Q: What does DFT-r2SCAN give for Y5GaAl2 (I4/mcm)?
A: The nearest-neighbour Al–Al distance is 2.65 angstrom, the Y–Al nearest-neighbor distance is 3.09 angstrom and the Y–Ga nearest-neighbor distance is 3.22 angstrom.

Task: estimate the DFT-r2SCAN result for Cr4ZnGaN2 (P-6m2, No. 187).
Answer: number of electrons in occupied 3d states per Cr atom 4.8, occupied Cr 3d band center relative to the Fermi level -2.67 eV, number of electrons in occupied 3d states per Zn atom 10, occupied Zn 3d band center relative to the Fermi level -7.14 eV, number of electrons in occupied 4s states per Ga atom 1.1 and occupied Ga 4s band center relative to the Fermi level -7.11 eV